Computed values

[binary-encounter-Bethe (BEB) theory on G0W0 levels//ωB97X-D3(BJ)] gaseous TiF, name: titanium monofluoride (remark: not checked against measurements): total electron-impact ionization cross section Q_ion(50 eV) = 5.72 Å², total electron-impact ionization cross section Q_ion(70 eV) = 6.01 Å², total electron-impact ionization cross section Q_ion(100 eV) = 5.95 Å², total electron-impact ionization cross section Q_ion(200 eV) = 4.98 Å², total electron-impact ionization cross section Q_ion(500 eV) = 3.11 Å², total electron-impact ionization cross section Q_ion(1000 eV) = 1.94 Å²
[binary-encounter-Bethe (BEB) theory on G0W0 levels//ωB97X-D3(BJ)] gaseous Rh(NH3), name: amminerhodium (remark: not checked against measurements): total electron-impact ionization cross section Q_ion(50 eV) = 13.9 Å², total electron-impact ionization cross section Q_ion(70 eV) = 14.1 Å², total electron-impact ionization cross section Q_ion(100 eV) = 13.5 Å², total electron-impact ionization cross section Q_ion(200 eV) = 10.6 Å², total electron-impact ionization cross section Q_ion(500 eV) = 6.25 Å², total electron-impact ionization cross section Q_ion(1000 eV) = 3.79 Å²
[binary-encounter-Bethe (BEB) theory on G0W0 levels//ωB97X-D3(BJ)] gaseous HfI3, name: hafnium triiodide (remark: not checked against measurements): total electron-impact ionization cross section Q_ion(50 eV) = 21.3 Å², total electron-impact ionization cross section Q_ion(70 eV) = 20.8 Å², total electron-impact ionization cross section Q_ion(100 eV) = 18.9 Å², total electron-impact ionization cross section Q_ion(200 eV) = 13.7 Å², total electron-impact ionization cross section Q_ion(500 eV) = 7.53 Å², total electron-impact ionization cross section Q_ion(1000 eV) = 4.44 Å²
[binary-encounter-Bethe (BEB) theory on G0W0 levels//ωB97X-D3(BJ)] gaseous SnCl, name: tin monochloride (remark: not checked against measurements): total electron-impact ionization cross section Q_ion(50 eV) = 8.59 Å², total electron-impact ionization cross section Q_ion(70 eV) = 8.38 Å², total electron-impact ionization cross section Q_ion(100 eV) = 7.61 Å², total electron-impact ionization cross section Q_ion(200 eV) = 5.49 Å², total electron-impact ionization cross section Q_ion(500 eV) = 2.99 Å², total electron-impact ionization cross section Q_ion(1000 eV) = 1.76 Å²
[binary-encounter-Bethe (BEB) theory on G0W0 levels//ωB97X-D3(BJ)] gaseous Hf(OiPr)2, name: diisopropoxohafnium (remark: not checked against measurements): total electron-impact ionization cross section Q_ion(50 eV) = 25.6 Å², total electron-impact ionization cross section Q_ion(70 eV) = 26.8 Å², total electron-impact ionization cross section Q_ion(100 eV) = 26.0 Å², total electron-impact ionization cross section Q_ion(200 eV) = 20.5 Å², total electron-impact ionization cross section Q_ion(500 eV) = 12.1 Å², total electron-impact ionization cross section Q_ion(1000 eV) = 7.31 Å²
[binary-encounter-Bethe (BEB) theory on G0W0 levels//ωB97X-D3(BJ)] gaseous Si(NEt2)2, name: bis(diethylamido)silicon (remark: not checked against measurements): total electron-impact ionization cross section Q_ion(50 eV) = 31.0 Å², total electron-impact ionization cross section Q_ion(70 eV) = 32.5 Å², total electron-impact ionization cross section Q_ion(100 eV) = 31.3 Å², total electron-impact ionization cross section Q_ion(200 eV) = 24.5 Å², total electron-impact ionization cross section Q_ion(500 eV) = 14.2 Å², total electron-impact ionization cross section Q_ion(1000 eV) = 8.54 Å²
[binary-encounter-Bethe (BEB) theory on G0W0 levels//ωB97X-D3(BJ)] gaseous CoH(iPr-amd), name: (N,N'-diisopropylacetamidinato)hydridocobalt (remark: not checked against measurements): total electron-impact ionization cross section Q_ion(50 eV) = 28.1 Å², total electron-impact ionization cross section Q_ion(70 eV) = 30.1 Å², total electron-impact ionization cross section Q_ion(100 eV) = 29.8 Å², total electron-impact ionization cross section Q_ion(200 eV) = 24.5 Å², total electron-impact ionization cross section Q_ion(500 eV) = 14.8 Å², total electron-impact ionization cross section Q_ion(1000 eV) = 9.13 Å²
[binary-encounter-Bethe (BEB) theory on G0W0 levels//ωB97X-D3(BJ)] gaseous Al(EtCp)Me, name: (ethylcyclopentadienyl)(methyl)aluminium (remark: not checked against measurements): total electron-impact ionization cross section Q_ion(50 eV) = 24.1 Å², total electron-impact ionization cross section Q_ion(70 eV) = 24.9 Å², total electron-impact ionization cross section Q_ion(100 eV) = 23.7 Å², total electron-impact ionization cross section Q_ion(200 eV) = 18.3 Å², total electron-impact ionization cross section Q_ion(500 eV) = 10.5 Å², total electron-impact ionization cross section Q_ion(1000 eV) = 6.30 Å²
[binary-encounter-Bethe (BEB) theory on G0W0 levels//ωB97X-D3(BJ)] gaseous Ir(NMe2), name: (dimethylamido)iridium (remark: not checked against measurements): total electron-impact ionization cross section Q_ion(50 eV) = 16.8 Å², total electron-impact ionization cross section Q_ion(70 eV) = 17.3 Å², total electron-impact ionization cross section Q_ion(100 eV) = 16.6 Å², total electron-impact ionization cross section Q_ion(200 eV) = 13.0 Å², total electron-impact ionization cross section Q_ion(500 eV) = 7.58 Å², total electron-impact ionization cross section Q_ion(1000 eV) = 4.59 Å²
[binary-encounter-Bethe (BEB) theory on G0W0 levels//ωB97X-D3(BJ)] gaseous As(SH)2, name: bis(sulfanyl)arsenic (remark: not checked against measurements): total electron-impact ionization cross section Q_ion(50 eV) = 13.0 Å², total electron-impact ionization cross section Q_ion(70 eV) = 12.9 Å², total electron-impact ionization cross section Q_ion(100 eV) = 11.9 Å², total electron-impact ionization cross section Q_ion(200 eV) = 8.68 Å², total electron-impact ionization cross section Q_ion(500 eV) = 4.77 Å², total electron-impact ionization cross section Q_ion(1000 eV) = 2.82 Å²
[binary-encounter-Bethe (BEB) theory on Hartree-Fock orbitals with an ωB97M-V threshold] gaseous ScH(NEtMe)2, name: bis(ethylmethylamido)hydridoscandium (remark: not checked against measurements): total electron-impact ionization cross section Q_ion(50 eV) = 23.4 Å², total electron-impact ionization cross section Q_ion(70 eV) = 24.8 Å², total electron-impact ionization cross section Q_ion(100 eV) = 24.2 Å², total electron-impact ionization cross section Q_ion(200 eV) = 19.2 Å², total electron-impact ionization cross section Q_ion(500 eV) = 11.3 Å², total electron-impact ionization cross section Q_ion(1000 eV) = 6.84 Å²
[binary-encounter-Bethe (BEB) theory on G0W0 levels//ωB97X-D3(BJ)] gaseous Al(EtCp), name: (ethylcyclopentadienyl)aluminium (remark: not checked against measurements): total electron-impact ionization cross section Q_ion(50 eV) = 20.8 Å², total electron-impact ionization cross section Q_ion(70 eV) = 21.4 Å², total electron-impact ionization cross section Q_ion(100 eV) = 20.3 Å², total electron-impact ionization cross section Q_ion(200 eV) = 15.6 Å², total electron-impact ionization cross section Q_ion(500 eV) = 8.91 Å², total electron-impact ionization cross section Q_ion(1000 eV) = 5.35 Å²
[binary-encounter-Bethe (BEB) theory on G0W0 levels//ωB97X-D3(BJ)] gaseous Zr(NH2)(NMe2)2, name: amidobis(dimethylamido)zirconium (remark: not checked against measurements): total electron-impact ionization cross section Q_ion(50 eV) = 25.7 Å², total electron-impact ionization cross section Q_ion(70 eV) = 26.7 Å², total electron-impact ionization cross section Q_ion(100 eV) = 25.7 Å², total electron-impact ionization cross section Q_ion(200 eV) = 20.2 Å², total electron-impact ionization cross section Q_ion(500 eV) = 11.8 Å², total electron-impact ionization cross section Q_ion(1000 eV) = 7.10 Å²
[binary-encounter-Bethe (BEB) theory on Hartree-Fock orbitals with an ωB97M-V threshold] gaseous Co(CO)(NO)(NMe3), name: carbonyl(nitrosyl)(trimethylamine)cobalt (remark: not checked against measurements; its ionization threshold is unsure; spin-contaminated): total electron-impact ionization cross section Q_ion(50 eV) = 15.3 Å², total electron-impact ionization cross section Q_ion(70 eV) = 17.3 Å², total electron-impact ionization cross section Q_ion(100 eV) = 17.8 Å², total electron-impact ionization cross section Q_ion(200 eV) = 15.5 Å², total electron-impact ionization cross section Q_ion(500 eV) = 9.83 Å², total electron-impact ionization cross section Q_ion(1000 eV) = 6.18 Å²
[binary-encounter-Bethe (BEB) theory on Hartree-Fock orbitals with an ωB97M-V threshold] gaseous Co(CO)2(NO)(py), name: dicarbonyl(nitrosyl)(pyridine)cobalt (remark: not checked against measurements; its ionization threshold is unsure; spin-contaminated): total electron-impact ionization cross section Q_ion(50 eV) = 18.5 Å², total electron-impact ionization cross section Q_ion(70 eV) = 20.7 Å², total electron-impact ionization cross section Q_ion(100 eV) = 21.3 Å², total electron-impact ionization cross section Q_ion(200 eV) = 18.4 Å², total electron-impact ionization cross section Q_ion(500 eV) = 11.6 Å², total electron-impact ionization cross section Q_ion(1000 eV) = 7.26 Å²
[binary-encounter-Bethe (BEB) theory on G0W0 levels//ωB97X-D3(BJ)] gaseous SiH2(NCMe), name: (acetonitrile)dihydridosilicon (remark: not checked against measurements): total electron-impact ionization cross section Q_ion(50 eV) = 11.6 Å², total electron-impact ionization cross section Q_ion(70 eV) = 11.8 Å², total electron-impact ionization cross section Q_ion(100 eV) = 11.0 Å², total electron-impact ionization cross section Q_ion(200 eV) = 8.38 Å², total electron-impact ionization cross section Q_ion(500 eV) = 4.77 Å², total electron-impact ionization cross section Q_ion(1000 eV) = 2.86 Å²
[binary-encounter-Bethe (BEB) theory on G0W0 levels//ωB97X-D3(BJ)] gaseous TaHF, name: fluorohydridotantalum (remark: not checked against measurements; a ground state's spin is unsure): total electron-impact ionization cross section Q_ion(50 eV) = 7.41 Å², total electron-impact ionization cross section Q_ion(70 eV) = 7.63 Å², total electron-impact ionization cross section Q_ion(100 eV) = 7.35 Å², total electron-impact ionization cross section Q_ion(200 eV) = 5.86 Å², total electron-impact ionization cross section Q_ion(500 eV) = 3.50 Å², total electron-impact ionization cross section Q_ion(1000 eV) = 2.14 Å²